DFT results

When bis(ethylbenzene)molybdenum adsorbed on a full inhibitor layer of butylphosphonic acid (bound by BuPO3H2 → PC4H10O3* + ½ H2; 5.6 per nm²), less one molecule per cell, on bare TiN(100) (1.78 nm² cell) is calculated with r2SCAN+rVV10 (remark: not checked against measurements; its electronic state is in doubt), the E_ads of the molecule (negative = bound) is -0.58 eV.
When a Ga atom (bonded to 4 O at 1.83 to 1.88 Å) in low-density a-InGaZnO4 model with ρ = 5.53 g·cm⁻³ (non-defective cell, melt-quench realization 8) is calculated with DFT (r2SCAN) (remark: such values missed their lab check; a learned potential made the glass), the ⁷¹Ga quadrupole coupling constant (C_Q) is -10.6 MHz and the EFG asymmetry parameter η is 0.64.
When O vacancy in amorphous In–Ga–Zn–O with a cation ratio In:Ga:Zn of 1:1:4 (EF = E_CBM, μ = ½E(O2)) is calculated with HSE06 (relaxed in HSE06) (remark: a learned potential made the glass; not checked against measurements), the standard deviation of the formation energy over sites, charge state +2 is 0.64 eV.
When adsorbed HfF4 on a bare monoclinic WO3 (001) surface (non-dissociative adsorption, θ = 0.92 nm⁻²) is calculated with ωB97M-V//r2SCAN+rVV10 (remark: not checked against measurements; partly dissociated, with a bond stretched by over 18%), the electronic adsorption energy ΔE_ads, exothermic negative is -1.99 eV.
We ran ωB97M-V//ωB97X-D3(BJ) on gaseous Si(NH2)2 (name: diamidosilicon) (remark: not checked against measurements) and found that its vertical ionization energy is 8.83 eV and its adiabatic ionization energy is 8.28 eV.
When an N atom (bonded to H and 2 C) of intact adsorbed imidazole on dried amorphous SiO2, with strained, exposed Si and 1.4 free OH per nm² (coverage 0.69 per nm²) is calculated with r2SCAN ΔSCF on r2SCAN+rVV10 geometries (remark: its lab check passed, but had no case like this; one small patch, and a learned potential made the glass; the surface is metastable, as it has a lower form), the BE(N 1s) relative to E_vac of the surface prior to adsorption (single-line experimental calibration) is 408.54 eV.
We ran LAK on r2SCAN geometries on an O atom (bonded to 1 In, 1 Ga and 2 Zn; 3.41 Å from the defect) at an O vacancy holding one H (charge +1; as H on metal; the missing O was bonded to 1 Ga and 2 Zn; nearest metals Ga at 1.9 Å, Zn at 2.0 Å, Zn at 2.3 Å, In at 3.0 Å and Ga at 3.4 Å) in amorphous In-Ga-Zn oxide (In:Ga:Zn = 5:1:3) (remark: such values missed their lab check; a learned potential made the glass) and found that its C_Q (e²qQ/h) of ¹⁷O is -4.29 MHz.
When Ni(CH3N(CH3)CH2C(CH3)O)/NiSi(111) (Ni/Si-terminated) is calculated with rev-vdW-DF2 (remark: this method missed its lab check), the ΔE_form, energy zero set by solid Ni and CH4, H2O, NH3 and H2 gases is 2.52 eV.
When interstitial hydrogen near the interface between Si3N4 and Si(001) (bonded to 2 Si (charge +1) or 1 Si (charge -1), 8.5 Å into Si from interface 1) is calculated with hybrid DFT (HSE06) (remark: one site in one model), the total spin moment in charge state +1 is 0.00 Bohr magnetons, the shortest bond length of the H atom, to Si, charge state +1 is 1.607 Å and the atomic charge of H in the intrinsic atomic orbital basis, charge state +1 is -0.12 e.
When dissolved Ti in HfN (Fm-3m) (rich limits set by the pure elements or spontaneous vacancies, ignoring other compounds) is calculated with optB86b-vdW on r2SCAN geometries (remark: not checked against measurements), the Q_int (equilibrium, Hf-rich, from the most stable site) is 9.99 eV and the Q_int (equilibrium, N-rich, from the most stable site) is 11.65 eV.
We ran r2SCAN+rVV10 on a slab model of the monoclinic HfO2 (110) surface (P21/c, free-standing, 6 cation layers) (clean surface) (remark: not checked against measurements) and found that its mean d(M–O_2c) at the surface is 1.98 Å, its average Bader charge on surface O atoms bonded to 2 cations is -1.25 e, its mean d(M–O_3c) at the surface is 2.10 Å and its average Bader charge on surface O atoms bonded to 3 cations is -1.31 e.
When the aqueous cleavage of the Si-N bond of Si(NH2)3-NHSi(OH)3 (a cluster model of silicon nitride) by HF with H3O⁺ (3 further explicit waters, etchant at 1 mol/L, its parts already together, associative path) is calculated with ωB97M-V/C-PCM//B3LYP-D4 (remark: this method missed its lab check; probably overstates the barrier, as another protonated group would leave first; another path, with a much lower barrier, may be taken instead; ωB97M-V's Si-N barriers are far below those from measured etch rates), the activation free energy at 25 °C (largest rise from the reactants or any earlier minimum) is 93.0 kJ mol⁻¹ and the log10 of the per-bond transition state theory rate in s⁻¹ at 25 °C with 1 M preformed etchant complex is -3.5.